First-principles data

TaLaO<sub>4</sub> in No. 12 (in the unit cell of LuTaO<sub>4</sub>) was studied in HSE06, where its computed direct gap E<sub>g</sub>,dir equals 5.591 eV.

Within HSE06, GeC in R3m is found to have a computed direct gap E<sub>g</sub>,dir of 4.326 eV.